| crystal | symmetry | functional | result |
|---|---|---|---|
| Pt8NiFe | P2/m | rVV10+SOC | electronic DOS in a window of about ±0.4 eV centered on the Fermi energy 1.167 states/eV per atom; largest atomic spin magnetic moment 2.943 μB; maximum magnitude of the site-projected orbital moment 0.064 μB |
| Sr2AgGa | Amm2 | DFT-PBEsol | E_f -0.3 eV atom⁻¹ |